DFT results

* FrCdI₂Cl (space group P4/mmm, no. 123): optPBE-vdW shear modulus (Hill average) 11.41 GPa, Young's modulus (Hill average) 29.42 GPa, highest zone-centre vibration of the computed cell 181.3 cm⁻¹, Poisson's ratio (Hill average) 0.290, longitudinal speed of sound in a polycrystal 2.710 km/s, transverse speed of sound in a polycrystal 1.474 km/s
* IrNiCu₂Al₄ (space group Pmmm, no. 47): HISS density of states within about 0.2 eV of the Fermi level 0.240 states/eV per atom
* YMg5 (space group P6/mmm): DFT-PBEsol resistivity times mean free path, ρλ (along c) 11.75 10⁻¹⁶ Ω m²
* niggliite (PtSn): WC (remark: without LO-TO splitting) highest zone-center phonon 184 cm-1
* Ag2ScPd2 (space group C2/m): WC calculated band gap 0.00 eV
* Cs₂TlInTe₂ (space group Pm, no. 6), 1 + 1 superlattice: DFT-PBEsol volume 43.4 Å³/atom
* Ga₂AlPSb₂ (space group P3m1, no. 156): MS-PBEl volume 26.6 Å³/atom
* Sr₃SeTe₂ (space group P3̄m1, no. 164): DFT-PBEsol (remark: without LO-TO splitting) highest zone-center phonon 164 cm-1